| Formula | Space group | System | Method | Remark | Density of states within about 0.2 eV of the Fermi level [states/eV per atom] | Largest spin moment on one atom [μB] |
|---|---|---|---|---|---|---|
| BaMnIrAs2 | I-4m2 | (100) surface, 3.9 Å film | PBEsol | not the ground state | 0.509 | 3.420 |